Calculated properties

[DD-r2SCAN] monoclinic HfO2 (space group P21/c), In on Hf's site next to N on O's site, in its lowest form at each charge (remark: not checked against measurements): transition level above valence band (+4/+3) = 0.92 eV, pressure coefficient of the transition level's height above the valence band (+4/+3) = -20 meV/GPa, pressure coefficient of the transition level's depth below the conduction band (+4/+3) = 28 meV/GPa
[HISS] 4H-SiC (space group P63mc), Zn on Si's site, on the hexagonal site of Si, net spin 1 μB at charge -1 and 0 μB at charge -2 (remark: this method missed its lab check): transition level above valence band (-1/-2) = 1.52 eV, transition level below conduction band (-1/-2) = 2.16 eV
[rev-vdW-DF2] S site substituted by CO in free-standing 2D 1T-SnS₂ (remark: the same atoms are lower as another defect; such values missed their lab check): transition level above valence band (+2/+1) = -0.36 eV, transition level below conduction band (+2/+1) = 1.84 eV, transition level relative to the vacuum level (+2/+1) = -7.30 eV
[DFT (r2SCAN)] sapphire (aluminum oxide), C-H pair (C_O–Hᵢ), N↑ − N↓ equivalent to 1 μB at q = -2 and 0 μB at q = -3 (remark: one charge is never the lowest (negative U); the pair isn't bound at some charges; this method missed its lab check): transition level above valence band (-2/-3) = 4.65 eV, transition level below conduction band (-2/-3) = 2.50 eV
[hybrid DFT (HSE06)] ordered Mg₀.₅Zn₀.₅Se (space group No. 115), Si in an interstitial position (Siᵢ), alloy with an ordered atomic arrangement (remark: a lower state may be missing; a charge may not be stable; the host's gap may be too narrow; this method missed its lab check): transition level above valence band (+2/+1) = 1.59 eV, transition level below conduction band (+2/+1) = 1.35 eV, transition level above valence band (+1/0) = 1.60 eV, transition level below conduction band (+1/0) = 1.34 eV, transition level above valence band (0/-2) = 2.89 eV, transition level below conduction band (0/-2) = 0.05 eV
[DFT (r2SCAN)] gallium phosphide (GaP), N-vacancy pair (N_P–V_Ga), lowest-energy configuration for each charge state (remark: not checked against measurements): transition level above valence band (-1/-2) = 0.58 eV, pressure coefficient of the transition level's height above the valence band (-1/-2) = -10 meV/GPa, pressure coefficient of the transition level's depth below the conduction band (-1/-2) = -9 meV/GPa
[r2SCAN+rVV10 on r2SCAN geometries] Ag dissolved interstitially in low-k organosilicate glass (SiCOH) with two CH3 groups for every three Si, ground-state site in each structural model, averaged over models (remark: not checked against measurements; the glass is a bond-switching model; inside a band): transition level above valence band (+2/+1) = -0.99 eV
[G₀W₀@r2SCAN + r2SCAN+rVV10 relaxation energies] rhombohedral bismuth(III) selenide, Pd incorporated on the Bi sublattice (Pd_Bi) (remark: spin-orbit coupling matters here, and is left out; less sure for a partly filled d or f shell; a charge may not be stable; not converged with the cell's size; not checked against measurements): transition level above valence band (+1/0) = 0.32 eV, transition level above valence band (0/-1) = 0.43 eV
[r2SCAN+rVV10] Pd on W's site in free-standing monolayer 2H-WSe2 (remark: such values missed their lab check): transition level above valence band (+1/0) = 0.17 eV
[r2SCAN with HSE06 band edges] β-MoSi2 (space group P6222), interstitial P (remark: an unsure finite-size correction; a lower state may be missing; this method missed its lab check): transition level above valence band (+1/-1) = 0.23 eV, transition level below conduction band (+1/-1) = 0.30 eV
[hybrid DFT (HSE06)] hexagonal lanthana (space group No. 164), Ti incorporated on the La sublattice (Ti_La), N↑ − N↓ equivalent to 1 μB at q = +2 and 0 μB at q = +1 (remark: the host itself traps this carrier about as well): transition level above valence band (+2/+1) = 0.57 eV, transition level below conduction band (+2/+1) = 4.66 eV
[hybrid DFT (HSE06)] HfZrO4 (space group P-1), interstitial Cr, an ordered alloy (remark: a lower state may be missing; less sure for a partly filled d or f shell; the host's gap may be too narrow; this method missed its lab check): transition level above valence band (+4/+3) = 0.67 eV, transition level below conduction band (+4/+3) = 4.78 eV, transition level above valence band (+3/+2) = 2.15 eV, transition level below conduction band (+3/+2) = 3.30 eV, transition level above valence band (+2/+1) = 3.74 eV, transition level below conduction band (+2/+1) = 1.71 eV
[DFT (r2SCAN)] diamond cubic Si (space group Fd-3m), Se on Si's site next to interstitial Cl, in its lowest form at each charge: transition level above valence band (+1/0) = 0.74 eV, pressure coefficient of the transition level's height above the valence band (+1/0) = -12 meV/GPa, pressure coefficient of the transition level's depth below the conduction band (+1/0) = -6 meV/GPa
[hybrid DFT (HSE06)] aluminum nitride (AlN), Y-Zr pair (Y_Al–Zr_Al), lowest-energy configuration for each charge state (remark: not checked against measurements): transition level above valence band (+1/0) = 4.33 eV, pressure coefficient of the transition level's height above the valence band (+1/0) = 6 meV/GPa, pressure coefficient of the transition level's depth below the conduction band (+1/0) = 38 meV/GPa
[DD-RSH-CAM] ferroelectric lithium niobate (space group No. 161), Na incorporated on the Nb sublattice (Na_Nb) (remark: not converged with the cell's size; the carriers may be the host's own; a charge may not be stable): transition level above valence band (+4/+3) = 1.80 eV
[HISS] zinc-blende GaAs (space group F-43m), Be on Ga's site next to a vacancy of As, net spin 1 μB at charge -1 and 0 μB at charge -2 (remark: one charge is never the lowest (negative U); the pair isn't bound at some charges; this method missed its lab check): transition level above valence band (-1/-2) = 1.34 eV, transition level below conduction band (-1/-2) = 0.38 eV
[hybrid DFT (HSE06)] zinc-blende ZnS (space group F-43m), interstitial Mo (remark: a lower state may be missing; less sure for a partly filled d or f shell; the host's gap may be too narrow; this method missed its lab check): transition level above valence band (+3/+2) = 0.81 eV, transition level below conduction band (+3/+2) = 2.57 eV, transition level above valence band (+2/+1) = 1.69 eV, transition level below conduction band (+2/+1) = 1.69 eV, transition level above valence band (+1/0) = 2.59 eV, transition level below conduction band (+1/0) = 0.78 eV
[r2SCAN with HSE06 band edges] inverse spinel zinc orthostannate (space group No. 91), As incorporated on the Zn sublattice (As_Zn), Wyckoff 4a site, 6-fold coordinated by O, mean neighbour distance 2.13 Å (remark: an unsure finite-size correction; the host's gap may be too narrow): transition level above valence band (+3/+1) = 2.07 eV, transition level below conduction band (+3/+1) = 1.20 eV
[hybrid DFT (HSE06)] orthorhombic strontium bismuth tantalate (space group No. 36), Gd incorporated on the Ta sublattice (Gd_Ta) (remark: the host's gap is unsure; 4f levels left out): transition level above valence band (0/-2) = 1.23 eV, transition level below conduction band (0/-2) = 2.53 eV
[hybrid DFT (HSE06)] luzonite Ga₀.₇₅Al₀.₂₅As (space group No. 215), Si in an interstitial position (Siᵢ), alloy with an ordered atomic arrangement (remark: a lower state may be missing; this method missed its lab check): transition level above valence band (+2/0) = 0.92 eV, transition level below conduction band (+2/0) = 0.75 eV
[r2SCAN+rVV10 with HSE06 band edges + a hydrogenic model with r2SCAN's band mass] In3AlAs4 (space group P-43m), interstitial Ag, an ordered alloy (remark: a lower state may be missing; spin-orbit coupling matters here, and is left out; less sure for a partly filled d or f shell): transition level above valence band (+1/0) = 1.03 eV, transition level below conduction band (+1/0) = 0.00 eV
[G₀W₀@r2SCAN + r2SCAN relaxation energies] zirconium silicate (ZrSiO₄) (space group No. 141), Cd incorporated on the Si sublattice (Cd_Si) (remark: the host's gap may be too narrow; not converged with the cell's size; not checked against measurements): transition level above valence band (-1/-2) = 2.09 eV
[DFT (r2SCAN)] beta-gallium(III) oxide (space group No. 12), Cd incorporated on the Ga sublattice (Cd_Ga), Ga site type: 6 × O at mean 2.00 Å, spin polarization 1 μB at q = 0 and 0 μB at q = -1 (remark: this method missed its lab check): transition level above valence band (0/-1) = 0.48 eV, transition level below conduction band (0/-1) = 2.54 eV
[hybrid DFT (HSE06)] ordered In₀.₅Al₀.₅P (space group No. 115), Cr in an interstitial position (Crᵢ) (remark: a lower state may be missing; a less sure level; less sure for a partly filled d or f shell; a charge may not be stable; this method missed its lab check): transition level above valence band (+2/+1) = 0.19 eV, transition level below conduction band (+2/+1) = 2.07 eV
[DFT (r2SCAN)] zinc oxide (ZnO), As incorporated on the O sublattice (As_O), N↑ − N↓ equivalent to 1 μB at q = +4 and 0 μB at q = +3 (remark: it has rearranged away from the named sites; one charge is never the lowest (negative U); the same atoms are lower as another defect; an unsure charge correction; one charge would lose its carrier to a band; this method missed its lab check): transition level above valence band (+4/+3) = -0.35 eV, transition level below conduction band (+4/+3) = 1.61 eV
[DFT (r2SCAN)] rutile tin dioxide, Ru incorporated on the Sn sublattice (Ru_Sn), N↑ − N↓ equivalent to 3 μB at q = +1 and 2 μB at q = 0 (remark: this method missed its lab check): transition level above valence band (+1/0) = 0.82 eV, transition level below conduction band (+1/0) = 0.95 eV
[DFT (r2SCAN)] wurtzite GaN (space group P63mc), Fe on Ga's site next to a vacancy of N, net spin 5 μB at charge +3 and 4 μB at charge +2, in a metastable form at charge +3 (remark: one charge would lose its carrier to a band; this method missed its lab check): transition level above valence band (+3/+2) = -0.62 eV, transition level below conduction band (+3/+2) = 2.98 eV
[G₀W₀@r2SCAN + r2SCAN relaxation energies] trigonal yttrium oxyfluoride, Pt in an interstitial position (Ptᵢ) (remark: a lower state may be missing; spin-orbit coupling matters here, and is left out; less sure for a partly filled d or f shell; the host's gap may be too narrow; not converged with the cell's size; not checked against measurements): transition level above valence band (+2/0) = 3.32 eV